Computed values

NbAl3 (space group I4/mmm), S trapped at a vacancy of Al, the lowest of the inequivalent Al sites, S next to 4 Nb and 8 Al; RPBE on rescaled r²SCAN geometries (remark: not checked against measurements); E$_b$ of interstitial S to the vacancy (no ZPE, E$_b$ > 0 for attraction) 3.84 eV; zero-point-corrected vacancy binding energy E$_{bind}$ of interstitial S (ZPE from r2SCAN, positive when binding is favorable) 3.88 eV